Computed values

LaVON2 [P1]
functional: DFT-r2SCAN
electron effective mass: 1.30 m_0